First-principles data

AuCaAs (space group P63/mmc) (-1% biaxial strain in the (10-10) plane) was studied in vdW-DF-cx, where its lowest optical-branch frequency at the BZ center (negative for an imaginary mode) equals -50.31 1/cm.
KS3I (space group R3m) was studied in MACE-MPA-0 (machine-learned potential), where its lowest optical-branch frequency at the BZ center (negative for an imaginary mode) equals 40.51 1/cm.
Within PBE+D3(BJ), WSSe (space group P-3m1) (-1.5% biaxial strain in the (0001) plane) is found to have a lowest optical-branch frequency at the BZ center (negative for an imaginary mode) of 28.89 1/cm, a mean electronic dielectric constant ε∞ of 12.36 and an orientationally averaged refractive index in the long-wavelength limit of 3.516.
Within vdW-DF-cx, BN (space group Fmm2) (-2% uniaxial strain along [010]) is found to have a lowest optical-branch frequency at the BZ center (negative for an imaginary mode) of 701.8 1/cm.
GeSiO4 (space group Cmmm) (+1.2% uniaxial strain along [001]) was studied in GGA-PBEsol, where its lowest optical-branch frequency at the BZ center (negative for an imaginary mode) equals 185.9 1/cm and its mean electronic dielectric constant ε∞ equals 3.921.
Ni3Fe2Mn (space group P4/mmm) was studied in MEAM (force field), where its lowest optical-branch frequency at the BZ center (negative for an imaginary mode) equals 81.55 1/cm.
ZnAgPt2 (space group Pmmm) was studied in optB88-vdW, where its lowest optical-branch frequency at the BZ center (negative for an imaginary mode) equals 76.47 1/cm.
Pb2Fe3 (space group R-3m) was studied in PET-OMat-S (machine-learned potential), where its lowest optical-branch frequency at the BZ center (negative for an imaginary mode) equals 56.86 1/cm.
Within PET-OMat-S+D3(BJ) (machine-learned potential), NbTaP2 (space group Imm2) (+3% biaxial strain in the (100) plane, other dimensions held) is found to have a lowest optical-branch frequency at the BZ center (negative for an imaginary mode) of 153.2 1/cm.
Within PET-MAD-S 1.6 (machine-learned potential), Al4C2Si (space group R3m) (remark: doubtful: it relaxed to a cell whose proportions differ from the given one's by over 8%) is found to have a lowest optical-branch frequency at the BZ center (negative for an imaginary mode) of 108.1 1/cm.
Ti5HfCN5 (space group P3m1) was studied in GFN1-xTB (tight binding), where its lowest optical-branch frequency at the BZ center (negative for an imaginary mode) equals 73.04 1/cm.
Within CHGNet 0.3.0 (machine-learned potential), cubic perovskite lanthanum aluminium oxide (+2.4% biaxial strain in the (001) plane) is found to have a lowest optical-branch frequency at the BZ center (negative for an imaginary mode) of -72.46 1/cm.
Within GGA-PBEsol, YRbOS (space group Pmm2) is found to have a lowest optical-branch frequency at the BZ center (negative for an imaginary mode) of 44.96 1/cm and a mean electronic dielectric constant ε∞ of 3.601.
BaZrTe3 (space group P63/mmc) was studied in PET-MAD-S 1.6 (machine-learned potential), where its lowest optical-branch frequency at the BZ center (negative for an imaginary mode) equals -45.95 1/cm.
Within DFT-LDA, TiZrN2 (space group P-6m2) (-1.5% biaxial strain in the (0001) plane) is found to have a lowest optical-branch frequency at the BZ center (negative for an imaginary mode) of 229.9 1/cm.
Within PBE+D3(BJ), 2H-tungsten(IV) selenide (+0.8% uniaxial strain along [1-100]) is found to have a lowest optical-branch frequency at the BZ center (negative for an imaginary mode) of 26.42 1/cm.
Within GGA-PBE, marcasite iron ditelluride (space group Pnnm) (+1% uniaxial strain along [010]) is found to have a lowest optical-branch frequency at the BZ center (negative for an imaginary mode) of 110.1 1/cm.
tetragonal lanthanum oxide chloride (space group P4/nmm) (+4.5% biaxial strain in the (100) plane, other dimensions held) was studied in GGA-PBE, where its lowest optical-branch frequency at the BZ center (negative for an imaginary mode) equals 62.64 1/cm, its mean electronic dielectric constant ε∞ equals 4.092 and its orientationally averaged refractive index in the long-wavelength limit equals 2.023.
Within GGA-PBEsol, cubic SrTiO3 (space group Pm-3m) (at 4 GPa) (remark: doubtful) is found to have a lowest optical-branch frequency at the BZ center (negative for an imaginary mode) of 56.99 1/cm.
Sb2AlP3 (space group P-3m1) was studied in DFT-LDA, where its lowest optical-branch frequency at the BZ center (negative for an imaginary mode) equals -29.78 1/cm.
Zn3S2Se (space group Imm2) (-3% biaxial strain in the (010) plane) was studied in GGA-PBEsol, where its lowest optical-branch frequency at the BZ center (negative for an imaginary mode) equals 70.65 1/cm, its mean electronic dielectric constant ε∞ equals 6.508 and its orientationally averaged refractive index in the long-wavelength limit equals 2.551.
PtW (space group P4/mmm) (-4.5% uniaxial strain along [110], other dimensions held) was studied in PET-OMat-S (machine-learned potential), where its lowest optical-branch frequency at the BZ center (negative for an imaginary mode) equals 98.83 1/cm.
Within GGA-PBEsol, hafnium germanate (HfGeO4) (space group Cmmm) (-2.4% biaxial strain in the (010) plane, other dimensions held) is found to have a lowest optical-branch frequency at the BZ center (negative for an imaginary mode) of 67.10 1/cm, a mean electronic dielectric constant ε∞ of 4.542 and an orientationally averaged refractive index in the long-wavelength limit of 2.131.
Within PET-OMat-S (machine-learned potential), TiNbCo6 (space group P4/mmm) is found to have a lowest optical-branch frequency at the BZ center (negative for an imaginary mode) of 156.7 1/cm.
Within PET-OMat-S (machine-learned potential), SnPbSSe (space group Pmm2) (-1.5% biaxial strain in the (001) plane) is found to have a lowest optical-branch frequency at the BZ center (negative for an imaginary mode) of 36.96 1/cm.
RuZrPb2O6 (space group P4/mmm) was studied in SevenNet-0 (machine-learned potential), where its lowest optical-branch frequency at the BZ center (negative for an imaginary mode) equals -144.3 1/cm.
Within GGA-PBEsol, an atomically thin sheet of Sc2Se2Te (+3.6% biaxial strain in its plane) is found to have a lowest optical-branch frequency at the BZ center (negative for an imaginary mode) of 57.89 1/cm.
Within PET-OMat-S (machine-learned potential), AlCdInO4 (space group R3m) (at 7.5 GPa) is found to have a lowest optical-branch frequency at the BZ center (negative for an imaginary mode) of 67.32 1/cm.
Within GGA-PBEsol, PbSnZr2O6 (space group P4/mmm) is found to have a lowest optical-branch frequency at the BZ center (negative for an imaginary mode) of -167.9 1/cm.
Within GGA-PBEsol, B2 PdAl (space group Pm-3m) (+0.8% uniaxial strain along [110]) is found to have a lowest optical-branch frequency at the BZ center (negative for an imaginary mode) of 233.1 1/cm.
Zn4HgS4Se (space group R3m) was studied in MACE-MPA-0 (machine-learned potential), where its lowest optical-branch frequency at the BZ center (negative for an imaginary mode) equals 29.57 1/cm.
Within PET-OMat-S (machine-learned potential), Ti2ZrHf2O10 (space group R3m) is found to have a lowest optical-branch frequency at the BZ center (negative for an imaginary mode) of -176.1 1/cm.